r²SCAN+rVV10 gives Zn2In2Se5 (space group I-4) a calculated direct gap Eg^dir of 1.46 eV.